DFT results

HgZnSnSe3S (P1, no. 1) / HSE06 hybrid DFT (remark: doubtful: it includes the strain energy of another functional's geometry) / energy of mixing ΔE_mix (reference states: HgZnSnS4 and HgZnSnSe4, both in space group I-4): 2.058 meV atom⁻¹